Relaxed structures from a DFT study of the reaction O-H* + SiCl4 + pyridine → O-SiCl3* + pyridine·HCl (first ligand exchange) on α-cristobalite SiO2(101) with 4.9 single silanols per nm²

They can include metastable forms, forms that only their symmetry keeps from distorting, and reference structures, such as a clean host or a free molecule. Many lattices were held, and may come from another functional. Learned potentials proposed many of the starting structures, and made any amorphous part.

A slab (5 C, 4 Cl, 21 H, 1 N, 64 O and 33 Si atoms), relaxed in r2SCAN+rVV10 with the first 40 atoms held:
128
Lattice="12.8567 0 0 -2.0524 12.6918 0 0 0 25" pbc="T T F"
H 7.08 2.814 6
H 3.353 5.987 6
H -0.375 9.16 6
H 8.755 12.333 6
H 1.73 0.184 6.474
H 10.859 3.357 6.474
H 7.132 6.53 6.474
H 3.405 9.703 6.474
O 5.86 1.102 7.332
O 2.133 4.275 7.332
O 11.262 7.448 7.332
O 7.535 10.621 7.332
Si 6.589 2.542 7.355
Si 2.862 5.715 7.355
Si -0.866 8.888 7.355
Si 8.264 12.061 7.355
Si 2.254 0.295 7.843
O 9.267 0.518 7.774
Si 11.383 3.467 7.843
O 5.539 3.691 7.774
Si 7.656 6.64 7.843
O 1.812 6.864 7.774
Si 3.929 9.813 7.843
O 10.941 10.037 7.774
O 0 2.816 7.898
O 9.129 5.989 7.898
O 5.402 9.162 7.898
O 1.675 12.335 7.898
Si 5.232 0.017 8.345
O 2.383 1.84 8.29
Si 1.505 3.19 8.345
O 11.512 5.013 8.29
Si 10.634 6.363 8.345
O 7.785 8.186 8.29
Si 6.907 9.536 8.345
O 4.058 11.358 8.29
O 7.806 2.577 8.414
O 4.078 5.75 8.414
O 0.351 8.923 8.414
O 9.481 12.096 8.414
Si 9.105 1.724 8.839
Si 5.375 4.89 8.841
O 10.412 2.674 8.868
O 6.682 5.842 8.869
Si 1.653 8.066 8.857
O 2.955 9.022 8.866
Si 10.775 11.239 8.853
O -0.772 12.187 8.869
O 5.289 0.633 9.834
O 1.557 3.788 9.847
O 10.697 6.978 9.836
O 6.898 10.184 9.83
O 8.884 1.155 10.327
O 5.143 4.267 10.311
O 1.483 7.503 10.364
O 10.522 10.69 10.352
O 9.328 5.249 11.247
O 5.582 8.424 11.236
O 1.805 11.621 11.232
Si 4.66 0.337 11.286
O 0.187 2.072 11.287
Si 0.956 3.498 11.314
Si 10.093 6.677 11.298
Si 6.3 9.875 11.299
O 3.623 1.528 11.637
O -0.074 4.683 11.684
O 9.042 7.845 11.66
Si 9.424 1.29 11.838
Si 5.732 4.438 11.803
O 5.245 11.002 11.764
O 7.204 3.784 11.91
Si 1.997 7.672 11.895
O -0.302 10.171 11.93
Si 11.075 10.804 11.868
O 10.897 0.635 11.956
O 3.476 7.055 12.088
O 5.862 5.991 12.193
O 9.566 2.833 12.324
Si 8.712 4.205 12.312
Si 5.036 7.374 12.347
O 2.07 9.225 12.343
Si 1.208 10.588 12.331
O 5.801 0.333 12.423
Si 12.408 1.039 12.354
O 2.126 3.492 12.436
O 11.257 6.679 12.418
O 7.515 9.886 12.369
O -1.664 12.344 12.375
O 8.408 0.497 12.785
Si 3.469 2.664 12.78
O 4.752 3.65 12.824
Si -0.271 5.833 12.811
O 0.978 6.859 12.849
Si 8.802 9.001 12.766
O 10.09 9.979 12.852
Si 5.08 12.194 12.866
O 12.497 1.819 13.787
O 8.792 4.978 13.751
O 5.252 7.963 13.839
O 1.302 11.229 13.822
H 1.028 12.144 13.953
H 6.165 8.112 14.122
O 3.3 1.954 14.239
O 8.438 8.308 14.199
H -0.447 4.192 14.286
O -0.443 5.157 14.274
H 8.779 7.413 14.324
O 5.008 11.745 14.392
H 8.558 4.464 14.53
H 12.178 1.36 14.57
H 4.106 1.879 14.758
H 4.436 11.031 14.829
Cl 7.148 2.34 15.105
H 2.056 9.406 15.161
Cl 9.849 0.378 15.609
C 2.884 9.03 15.753
N 3.962 9.815 15.811
H 1.923 7.194 16.309
C 2.814 7.803 16.401
Si 8.387 1.478 16.466
C 5.014 9.401 16.523
H 5.88 10.059 16.514
C 3.908 7.382 17.145
C 5.03 8.199 17.212
Cl 9.269 2.994 17.489
Cl 7.308 0.332 17.721
H 3.891 6.428 17.662
H 5.909 7.906 17.775

A slab (5 C, 4 Cl, 21 H, 1 N, 64 O and 33 Si atoms), relaxed in r2SCAN+rVV10 with the first 40 atoms held:
128
Lattice="12.8567 0 0 -2.0524 12.6918 0 0 0 25" pbc="T T F"
H 7.08 2.814 6
H 3.353 5.987 6
H -0.375 9.16 6
H 8.755 12.333 6
H 1.73 0.184 6.474
H 10.859 3.357 6.474
H 7.132 6.53 6.474
H 3.405 9.703 6.474
O 5.86 1.102 7.332
O 2.133 4.275 7.332
O 11.262 7.448 7.332
O 7.535 10.621 7.332
Si 6.589 2.542 7.355
Si 2.862 5.715 7.355
Si -0.866 8.888 7.355
Si 8.264 12.061 7.355
Si 2.254 0.295 7.843
O 9.267 0.518 7.774
Si 11.383 3.467 7.843
O 5.539 3.691 7.774
Si 7.656 6.64 7.843
O 1.812 6.864 7.774
Si 3.929 9.813 7.843
O 10.941 10.037 7.774
O 0 2.816 7.898
O 9.129 5.989 7.898
O 5.402 9.162 7.898
O 1.675 12.335 7.898
Si 5.232 0.017 8.345
O 2.383 1.84 8.29
Si 1.505 3.19 8.345
O 11.512 5.013 8.29
Si 10.634 6.363 8.345
O 7.785 8.186 8.29
Si 6.907 9.536 8.345
O 4.058 11.358 8.29
O 7.806 2.577 8.414
O 4.078 5.75 8.414
O 0.351 8.923 8.414
O 9.481 12.096 8.414
Si 9.104 1.724 8.832
Si 5.376 4.89 8.842
O 10.409 2.675 8.867
O 6.681 5.844 8.866
Si 1.655 8.067 8.853
O 2.954 9.026 8.865
Si 10.775 11.238 8.856
O -0.773 12.187 8.867
O 5.301 0.643 9.826
O 10.699 6.959 9.843
O 6.872 10.209 9.824
O 1.549 3.773 9.856
O 8.879 1.119 10.301
O 5.15 4.269 10.31
O 1.506 7.5 10.361
O 10.535 10.683 10.356
O 5.594 8.44 11.224
O 1.77 11.661 11.202
Si 4.643 0.367 11.265
O 0.186 2.09 11.345
Si 0.972 3.504 11.341
O 9.309 5.287 11.328
Si 10.104 6.692 11.317
Si 6.313 9.888 11.307
O 3.639 1.577 11.61
O -0.036 4.715 11.704
O 9.079 7.888 11.652
Si 9.461 1.29 11.79
Si 5.751 4.437 11.799
O 10.911 0.595 11.9
O 7.216 3.765 11.882
Si 2.03 7.698 11.882
O -0.291 10.169 11.942
Si 11.087 10.814 11.874
O 5.254 10.986 11.856
O 3.505 7.081 12.11
O 9.622 2.836 12.223
O 5.899 6 12.165
Si 8.716 4.17 12.332
Si 5.077 7.377 12.335
O 2.109 9.263 12.3
Si 1.217 10.611 12.303
O 5.784 0.318 12.401
Si 12.396 1.027 12.376
O 11.282 6.7 12.425
O 7.541 9.903 12.352
O -1.634 12.356 12.355
O 2.138 3.495 12.466
O 8.423 0.54 12.756
Si 3.494 2.675 12.799
O 4.749 3.695 12.821
Si -0.235 5.873 12.818
Si 8.822 9.026 12.773
Si 5.09 12.263 12.842
O 1.002 6.92 12.854
O 10.11 9.997 12.871
O 12.387 1.743 13.837
O 8.776 4.793 13.835
O 5.33 7.977 13.825
O 1.361 11.231 13.803
H 1.096 12.145 13.973
H 6.26 8.113 14.072
O 3.382 1.923 14.232
O 8.421 8.304 14.181
O -0.346 5.248 14.308
H -0.505 4.3 14.371
H 8.822 7.444 14.356
O 5.01 11.901 14.43
H 11.805 1.362 14.508
H 8.584 4.172 14.55
H 4.234 1.807 14.691
H 2.035 9.488 14.903
Cl 6.457 1.814 15.31
C 2.726 8.892 15.485
H 4.067 10.436 15.458
Si 7.874 0.067 15.629
H 1.589 7.087 15.566
Cl 9.429 1.524 15.656
Cl 7.349 11.188 15.725
N 3.869 9.501 15.834
C 2.501 7.586 15.872
C 3.47 6.935 16.628
C 4.822 8.904 16.565
H 5.713 9.494 16.752
H 3.322 5.903 16.928
C 4.633 7.606 16.989
Cl 4.994 12.314 17.479
H 5.404 7.123 17.575

A slab (5 C, 4 Cl, 21 H, 1 N, 64 O and 33 Si atoms), relaxed in r2SCAN+rVV10 with the first 40 atoms held:
128
Lattice="12.8567 0 0 -2.0524 12.6918 0 0 0 25" pbc="T T F"
H 7.08 2.814 6
H 3.353 5.987 6
H -0.375 9.16 6
H 8.755 12.333 6
H 1.73 0.184 6.474
H 10.859 3.357 6.474
H 7.132 6.53 6.474
H 3.405 9.703 6.474
O 5.86 1.102 7.332
O 2.133 4.275 7.332
O 11.262 7.448 7.332
O 7.535 10.621 7.332
Si 6.589 2.542 7.355
Si 2.862 5.715 7.355
Si -0.866 8.888 7.355
Si 8.264 12.061 7.355
Si 2.254 0.295 7.843
O 9.267 0.518 7.774
Si 11.383 3.467 7.843
O 5.539 3.691 7.774
Si 7.656 6.64 7.843
O 1.812 6.864 7.774
Si 3.929 9.813 7.843
O 10.941 10.037 7.774
O 0 2.816 7.898
O 9.129 5.989 7.898
O 5.402 9.162 7.898
O 1.675 12.335 7.898
Si 5.232 0.017 8.345
O 2.383 1.84 8.29
Si 1.505 3.19 8.345
O 11.512 5.013 8.29
Si 10.634 6.363 8.345
O 7.785 8.186 8.29
Si 6.907 9.536 8.345
O 4.058 11.358 8.29
O 7.806 2.577 8.414
O 4.078 5.75 8.414
O 0.351 8.923 8.414
O 9.481 12.096 8.414
Si 9.103 1.722 8.841
Si 5.375 4.892 8.844
O 10.411 2.672 8.867
O 6.682 5.844 8.867
Si 1.652 8.068 8.856
O 2.957 9.019 8.866
Si 10.775 11.239 8.852
O -0.772 12.187 8.869
O 5.287 0.652 9.819
O 10.689 6.963 9.842
O 6.912 10.158 9.843
O 1.577 3.773 9.853
O 8.872 1.143 10.324
O 5.143 4.303 10.325
O 10.528 10.686 10.35
O 1.461 7.529 10.369
O 1.824 11.611 11.21
Si 4.646 0.346 11.259
O 0.169 2.076 11.282
Si 0.967 3.484 11.318
O 9.296 5.27 11.298
Si 10.082 6.684 11.308
O 5.593 8.436 11.311
Si 6.333 9.876 11.325
O 3.603 1.526 11.61
O -0.057 4.686 11.655
O 9.056 7.876 11.658
Si 9.432 1.292 11.829
Si 5.712 4.455 11.829
O 5.28 11.024 11.754
O 10.897 0.62 11.925
O 7.183 3.793 11.918
Si 1.984 7.685 11.895
O -0.292 10.176 11.924
Si 11.086 10.816 11.862
O 3.457 7.048 12.053
Si 12.398 1.035 12.343
O 9.571 2.839 12.287
Si 8.689 4.194 12.337
O 5.833 6.002 12.269
Si 1.212 10.607 12.329
O 5.805 0.353 12.374
O 11.259 6.67 12.418
Si 5.001 7.385 12.392
O 2.061 9.231 12.382
O 7.531 9.881 12.412
O -1.646 12.359 12.351
O 2.104 3.445 12.473
O 8.429 0.506 12.802
Si 3.469 2.632 12.793
O 4.714 3.661 12.816
Si -0.267 5.822 12.787
O 0.972 6.859 12.849
Si 8.837 9.005 12.8
Si 5.082 12.24 12.808
O 10.108 10.007 12.859
O 12.444 1.799 13.787
O 8.763 4.896 13.809
O 1.276 11.311 13.794
O 5.071 7.963 13.903
H 1.12 12.264 13.873
O 3.386 1.868 14.226
H -0.521 4.161 14.233
O -0.407 5.121 14.246
O 8.592 8.299 14.237
H 5.802 8.507 14.23
H 8.716 7.343 14.277
O 4.889 11.659 14.303
H 12.072 1.333 14.543
H 8.489 4.351 14.555
H 4.239 1.79 14.691
Cl 6.58 1.599 15.334
H -0.132 9.459 15.828
Si 5.259 12.195 15.801
H -0.26 6.952 15.876
C 0.693 7.463 15.937
C 0.759 8.849 15.911
H 2.14 10.531 15.936
H 1.838 5.633 15.984
C 1.867 6.715 16.005
N 3.103 8.715 16.047
C 1.995 9.462 15.969
H 4.038 6.879 16.087
C 3.075 7.371 16.058
H 4.032 9.19 16.079
Cl 9.211 0.199 16.227
Cl 5.945 10.038 16.278
Cl 3.864 12.053 17.333

A slab (5 C, 4 Cl, 21 H, 1 N, 64 O and 33 Si atoms), relaxed in r2SCAN+rVV10 with the first 40 atoms held:
128
Lattice="12.8567 0 0 -2.0524 12.6918 0 0 0 25" pbc="T T F"
H 7.08 2.814 6
H 3.353 5.987 6
H -0.375 9.16 6
H 8.755 12.333 6
H 1.73 0.184 6.474
H 10.859 3.357 6.474
H 7.132 6.53 6.474
H 3.405 9.703 6.474
O 5.86 1.102 7.332
O 2.133 4.275 7.332
O 11.262 7.448 7.332
O 7.535 10.621 7.332
Si 6.589 2.542 7.355
Si 2.862 5.715 7.355
Si -0.866 8.888 7.355
Si 8.264 12.061 7.355
Si 2.254 0.295 7.843
O 9.267 0.518 7.774
Si 11.383 3.467 7.843
O 5.539 3.691 7.774
Si 7.656 6.64 7.843
O 1.812 6.864 7.774
Si 3.929 9.813 7.843
O 10.941 10.037 7.774
O 0 2.816 7.898
O 9.129 5.989 7.898
O 5.402 9.162 7.898
O 1.675 12.335 7.898
Si 5.232 0.017 8.345
O 2.383 1.84 8.29
Si 1.505 3.19 8.345
O 11.512 5.013 8.29
Si 10.634 6.363 8.345
O 7.785 8.186 8.29
Si 6.907 9.536 8.345
O 4.058 11.358 8.29
O 7.806 2.577 8.414
O 4.078 5.75 8.414
O 0.351 8.923 8.414
O 9.481 12.096 8.414
Si 9.104 1.721 8.837
Si 5.377 4.891 8.847
Si 10.777 11.239 8.847
O 10.409 2.673 8.868
O 6.681 5.845 8.867
Si 1.647 8.067 8.851
O 2.956 9.017 8.867
O -0.772 12.19 8.867
O 5.305 0.665 9.819
O 1.573 3.795 9.843
O 10.667 6.976 9.84
O 6.912 10.155 9.847
O 8.891 1.106 10.311
O 5.18 4.276 10.327
O 10.548 10.671 10.338
O 1.417 7.518 10.352
O 1.953 11.553 11.19
Si 4.715 0.312 11.27
O 0.221 2.07 11.269
Si 0.998 3.487 11.316
O 9.383 5.27 11.348
Si 10.136 6.704 11.344
O 5.729 8.376 11.353
Si 6.421 9.831 11.355
O 3.635 1.433 11.689
O -0.035 4.657 11.713
Si 9.517 1.26 11.788
Si 5.783 4.408 11.822
O 3.526 6.99 11.816
Si 2.051 7.633 11.837
O 9.121 7.876 11.765
O -0.201 10.155 11.829
Si -1.684 10.793 11.823
O 5.333 10.943 11.835
O 10.977 0.577 11.864
O 7.263 3.765 11.905
O 9.66 2.804 12.226
Si 12.475 0.995 12.308
Si 8.774 4.158 12.341
O 5.876 5.944 12.288
O 2.145 9.172 12.349
Si 1.299 10.543 12.277
O -1.536 12.341 12.298
O 5.902 0.338 12.367
O 2.185 3.459 12.418
O 11.378 6.717 12.379
Si 5.019 7.316 12.356
O 7.644 9.924 12.4
O 8.521 0.483 12.795
Si 3.508 2.616 12.792
O 4.813 3.567 12.81
Si -0.193 5.841 12.807
Si 5.174 12.217 12.799
O 1.106 6.803 12.853
Si 8.926 9.044 12.877
O 10.235 10.008 12.862
O 12.512 1.713 13.772
O 8.881 4.764 13.84
O 1.344 11.247 13.751
H 1.055 12.166 13.819
O 4.856 7.864 13.85
O 3.334 1.936 14.265
O -0.344 5.219 14.3
O 8.75 8.425 14.339
H 12.046 4.378 14.352
H 5.556 8.228 14.442
O 4.977 11.793 14.371
H 12.425 1.154 14.548
H 8.477 4.288 14.569
H 4.131 1.933 14.807
H 8.005 8.664 14.928
Cl 6.734 1.876 15.433
H 0.311 9.503 15.394
H 2.688 10.283 15.529
C 1.089 8.824 15.716
Si 5.319 12.621 15.704
C 2.392 9.278 15.792
H -0.188 7.107 15.938
C 0.821 7.496 16.017
Cl 6.32 9.076 16.145
Cl 7.289 12.69 16.126
N 3.364 8.446 16.18
H 4.373 8.778 16.197
C 1.863 6.645 16.376
C 3.141 7.153 16.454
H 1.684 5.596 16.571
H 4.019 6.573 16.711
Cl 4.275 11.902 17.277

A slab (5 C, 4 Cl, 21 H, 1 N, 64 O and 33 Si atoms), relaxed in r2SCAN+rVV10 with the first 40 atoms held:
128
Lattice="12.8567 0 0 -2.0524 12.6918 0 0 0 25" pbc="T T F"
H 7.08 2.814 6
H 3.353 5.987 6
H -0.375 9.16 6
H 8.755 12.333 6
H 1.73 0.184 6.474
H 10.859 3.357 6.474
H 7.132 6.53 6.474
H 3.405 9.703 6.474
O 5.86 1.102 7.332
O 2.133 4.275 7.332
O 11.262 7.448 7.332
O 7.535 10.621 7.332
Si 6.589 2.542 7.355
Si 2.862 5.715 7.355
Si -0.866 8.888 7.355
Si 8.264 12.061 7.355
Si 2.254 0.295 7.843
O 9.267 0.518 7.774
Si 11.383 3.467 7.843
O 5.539 3.691 7.774
Si 7.656 6.64 7.843
O 1.812 6.864 7.774
Si 3.929 9.813 7.843
O 10.941 10.037 7.774
O 0 2.816 7.898
O 9.129 5.989 7.898
O 5.402 9.162 7.898
O 1.675 12.335 7.898
Si 5.232 0.017 8.345
O 2.383 1.84 8.29
Si 1.505 3.19 8.345
O 11.512 5.013 8.29
Si 10.634 6.363 8.345
O 7.785 8.186 8.29
Si 6.907 9.536 8.345
O 4.058 11.358 8.29
O 7.806 2.577 8.414
O 4.078 5.75 8.414
O 0.351 8.923 8.414
O 9.481 12.096 8.414
Si 1.647 8.065 8.849
Si 10.782 11.24 8.848
Si 9.107 1.72 8.854
O 10.409 2.675 8.865
Si 5.377 4.894 8.858
O 6.682 5.846 8.866
O 2.955 9.016 8.868
O -0.773 12.196 8.866
O 5.266 0.643 9.833
O 1.528 3.832 9.824
O 10.648 7.004 9.825
O 6.949 10.15 9.834
O 1.397 7.491 10.337
O 10.59 10.663 10.343
O 8.928 1.145 10.355
O 5.174 4.352 10.368
O 0.058 2.164 11.225
O 9.196 5.344 11.25
O 1.754 11.651 11.224
Si 4.602 0.373 11.274
Si 0.851 3.578 11.259
Si 9.979 6.763 11.269
O 5.454 8.517 11.267
Si 6.272 9.918 11.276
O 3.583 1.583 11.61
O -0.169 4.779 11.602
O 8.963 7.972 11.607
O 5.272 11.152 11.565
Si 9.384 1.363 11.894
Si 5.638 4.542 11.912
Si 1.913 7.666 11.859
Si 11.073 10.88 11.871
O 3.381 7.022 12.006
O 7.114 3.931 12.131
O -0.318 10.252 12.112
O 10.859 0.756 12.171
O -1.658 12.446 12.248
O 9.489 2.928 12.272
O 2.058 9.227 12.264
O 5.737 0.352 12.425
Si 12.414 1.128 12.372
O 2.01 3.573 12.388
Si 8.658 4.31 12.385
O 5.74 6.096 12.352
O 11.15 6.778 12.386
Si 4.89 7.47 12.377
O 7.417 9.911 12.421
Si 1.232 10.612 12.359
Si 3.334 2.713 12.745
Si -0.399 5.903 12.749
O 8.341 0.568 12.84
O 4.595 3.719 12.841
O 0.884 6.885 12.834
Si 8.771 9.089 12.773
O 10.01 10.129 12.823
Si 5.04 12.218 12.773
O -0.195 1.8 13.84
O 1.446 11.296 13.828
O 8.839 4.99 13.851
O 5.028 8.124 13.857
H 4.883 9.076 13.951
H 0.73 1.805 14.134
O 2.967 1.988 14.16
H 9.747 5.085 14.173
O -0.745 5.182 14.168
O 8.696 8.402 14.235
H 2.34 11.225 14.195
O 4.809 11.433 14.161
H 3.344 1.113 14.313
H -0.421 4.284 14.3
H 8.243 7.555 14.307
H 8.015 12.346 14.52
H 5.635 11.28 14.773
Cl -0.903 8.77 15.143
C 8.066 11.614 15.32
N 6.924 10.983 15.615
H 10.16 11.882 15.7
Cl 2.354 8.57 15.763
C 9.256 11.352 15.983
Si 0.539 9.05 16.517
C 6.933 10.059 16.58
H 5.988 9.56 16.775
C 9.258 10.401 16.994
Cl 0.533 10.988 17.119
C 8.075 9.741 17.297
H 10.172 10.172 17.532
Cl 0.165 7.884 18.132
H 8.036 8.982 18.071

A slab (5 C, 4 Cl, 21 H, 1 N, 64 O and 33 Si atoms), relaxed in r2SCAN+rVV10 with the first 40 atoms held:
128
Lattice="12.8567 0 0 -2.0524 12.6918 0 0 0 25" pbc="T T F"
H 7.08 2.814 6
H 3.353 5.987 6
H -0.375 9.16 6
H 8.755 12.333 6
H 1.73 0.184 6.474
H 10.859 3.357 6.474
H 7.132 6.53 6.474
H 3.405 9.703 6.474
O 5.86 1.102 7.332
O 2.133 4.275 7.332
O 11.262 7.448 7.332
O 7.535 10.621 7.332
Si 6.589 2.542 7.355
Si 2.862 5.715 7.355
Si -0.866 8.888 7.355
Si 8.264 12.061 7.355
Si 2.254 0.295 7.843
O 9.267 0.518 7.774
Si 11.383 3.467 7.843
O 5.539 3.691 7.774
Si 7.656 6.64 7.843
O 1.812 6.864 7.774
Si 3.929 9.813 7.843
O 10.941 10.037 7.774
O 0 2.816 7.898
O 9.129 5.989 7.898
O 5.402 9.162 7.898
O 1.675 12.335 7.898
Si 5.232 0.017 8.345
O 2.383 1.84 8.29
Si 1.505 3.19 8.345
O 11.512 5.013 8.29
Si 10.634 6.363 8.345
O 7.785 8.186 8.29
Si 6.907 9.536 8.345
O 4.058 11.358 8.29
O 7.806 2.577 8.414
O 4.078 5.75 8.414
O 0.351 8.923 8.414
O 9.481 12.096 8.414
Si 9.107 1.72 8.854
O 10.408 2.677 8.865
Si 5.378 4.892 8.85
O 6.68 5.848 8.866
Si 1.651 8.065 8.853
O 2.954 9.021 8.866
Si 10.782 11.238 8.854
O -0.775 12.197 8.866
O 5.245 0.679 9.811
O 1.518 3.831 9.826
O 10.666 7.015 9.817
O 6.894 10.169 9.832
O 5.175 4.304 10.341
O 1.455 7.483 10.348
O 8.936 1.151 10.359
O 10.607 10.661 10.356
Si 4.561 0.447 11.246
O 9.153 5.391 11.216
Si 9.963 6.795 11.245
O 1.729 11.717 11.23
O 0.031 2.204 11.258
Si 0.833 3.613 11.264
O 5.429 8.575 11.326
Si 6.23 9.984 11.292
O 8.961 8.022 11.549
O 3.53 1.655 11.558
O -0.175 4.833 11.584
O 5.248 11.222 11.615
Si 9.376 1.401 11.899
Si 5.639 4.544 11.875
Si 1.917 7.712 11.886
Si 11.066 10.89 11.894
O 7.113 3.941 12.133
O 10.839 0.791 12.217
O 9.5 2.978 12.232
O 5.758 6.113 12.217
O 3.376 7.082 12.154
O 2.047 9.283 12.23
O -0.316 10.307 12.182
O -1.697 12.463 12.248
O 5.715 0.501 12.37
Si 12.398 1.154 12.397
O 1.986 3.627 12.403
Si 8.653 4.345 12.356
O 11.106 6.802 12.391
Si 4.917 7.481 12.416
O 7.42 9.997 12.395
Si 1.243 10.672 12.381
Si 3.316 2.759 12.725
Si -0.42 5.949 12.737
Si 8.734 9.113 12.729
O 8.314 0.641 12.85
O 4.585 3.758 12.825
O 0.843 6.953 12.834
O 10.006 10.111 12.841
Si 4.977 12.334 12.778
O 8.885 5.047 13.816
O 1.53 11.348 13.836
O -0.179 1.806 13.869
O 5.103 8.055 13.921
H 0.752 1.807 14.144
O 2.977 2.013 14.137
O 8.418 8.34 14.127
H 2.456 11.322 14.134
H 9.793 4.997 14.153
O -0.778 5.218 14.151
H 8.667 7.408 14.184
H 6.002 8.289 14.188
O 4.606 11.67 14.191
H 3.381 1.149 14.289
H -0.368 4.365 14.333
H 7.712 12.08 14.559
H 5.33 11.213 14.745
Cl 6.695 2.57 15.198
C 7.741 11.346 15.36
Cl 9.994 2.292 15.575
N 6.603 10.686 15.596
H 9.797 11.686 15.854
C 8.901 11.122 16.085
Si 8.212 2.487 16.52
C 6.585 9.767 16.565
H 5.641 9.251 16.717
C 8.879 10.167 17.092
C 7.7 9.474 17.336
Cl 8.243 4.186 17.621
Cl 7.957 0.897 17.746
H 9.771 9.961 17.674
H 7.642 8.715 18.107

A slab (5 C, 4 Cl, 21 H, 1 N, 64 O and 33 Si atoms), relaxed in r2SCAN+rVV10 with the first 40 atoms held:
128
Lattice="12.8567 0 0 -2.0524 12.6918 0 0 0 25" pbc="T T F"
H 7.08 2.814 6
H 3.353 5.987 6
H -0.375 9.16 6
H 8.755 12.333 6
H 1.73 0.184 6.474
H 10.859 3.357 6.474
H 7.132 6.53 6.474
H 3.405 9.703 6.474
O 5.86 1.102 7.332
O 2.133 4.275 7.332
O 11.262 7.448 7.332
O 7.535 10.621 7.332
Si 6.589 2.542 7.355
Si 2.862 5.715 7.355
Si -0.866 8.888 7.355
Si 8.264 12.061 7.355
Si 2.254 0.295 7.843
O 9.267 0.518 7.774
Si 11.383 3.467 7.843
O 5.539 3.691 7.774
Si 7.656 6.64 7.843
O 1.812 6.864 7.774
Si 3.929 9.813 7.843
O 10.941 10.037 7.774
O 0 2.816 7.898
O 9.129 5.989 7.898
O 5.402 9.162 7.898
O 1.675 12.335 7.898
Si 5.232 0.017 8.345
O 2.383 1.84 8.29
Si 1.505 3.19 8.345
O 11.512 5.013 8.29
Si 10.634 6.363 8.345
O 7.785 8.186 8.29
Si 6.907 9.536 8.345
O 4.058 11.358 8.29
O 7.806 2.577 8.414
O 4.078 5.75 8.414
O 0.351 8.923 8.414
O 9.481 12.096 8.414
Si 9.107 1.719 8.856
O 10.407 2.678 8.865
Si 5.379 4.893 8.855
O 6.681 5.849 8.865
Si 1.652 8.064 8.851
O 2.953 9.022 8.866
Si 10.779 11.238 8.852
O -0.774 12.192 8.866
O 5.223 0.655 9.83
O 1.512 3.852 9.811
O 10.65 7.006 9.824
O 6.942 10.185 9.818
O 1.465 7.471 10.343
O 10.571 10.656 10.345
O 8.933 1.147 10.361
O 5.2 4.331 10.361
O 0.056 2.194 11.235
Si 0.832 3.618 11.249
O 9.168 5.366 11.248
O 5.433 8.554 11.217
Si 6.24 9.961 11.245
Si 4.558 0.467 11.289
Si 9.963 6.779 11.26
O 1.703 11.75 11.31
O 5.236 11.187 11.545
O 3.577 1.704 11.619
O -0.2 4.823 11.567
O 8.949 7.995 11.58
Si 9.39 1.371 11.902
Si 5.647 4.568 11.901
Si 1.919 7.715 11.879
Si 11.043 10.881 11.878
O -0.351 10.253 12.126
O 10.865 0.787 12.188
O 7.112 3.955 12.196
O 5.779 6.143 12.25
O 3.392 7.119 12.164
O 2.032 9.289 12.206
O -1.685 12.449 12.232
O 9.483 2.941 12.267
O 5.745 0.47 12.395
Si 12.425 1.15 12.386
O 1.992 3.676 12.366
Si 8.666 4.326 12.393
O 11.115 6.802 12.399
Si 4.938 7.515 12.366
O 7.385 9.968 12.392
Si 1.187 10.655 12.395
Si -0.413 5.936 12.728
Si 8.713 9.11 12.734
Si 5.005 12.276 12.725
O 8.33 0.583 12.843
Si 3.303 2.816 12.782
O 0.861 6.929 12.821
O 9.981 10.11 12.832
O 4.587 3.814 12.859
O -0.142 1.819 13.842
O 5.188 8.222 13.82
O 8.926 5.001 13.858
O 1.365 11.234 13.901
H 0.786 1.801 14.134
O -0.756 5.205 14.146
H 6.103 8.188 14.14
O 8.367 8.376 14.149
O 4.683 11.494 14.117
O 2.919 2.155 14.192
H 9.849 4.989 14.154
H 4.937 10.563 14.171
H 2.271 11.426 14.18
H -0.327 4.36 14.325
H 8.75 7.505 14.305
H 3.636 1.699 14.761
H 6.094 2.527 14.822
Cl -0.807 8.783 15.17
C 6.033 1.705 15.533
N 4.842 1.108 15.642
Cl 2.484 8.421 15.584
H 8.085 1.818 16.145
C 7.137 1.308 16.272
C 4.712 0.086 16.493
Si 0.676 8.409 16.484
H 1.676 12.318 16.54
C 6.999 0.245 17.155
C 3.712 12.312 17.268
Cl 0.375 6.607 17.352
H 5.793 12.596 17.742
Cl 0.654 9.84 17.927
H 3.559 11.472 17.936
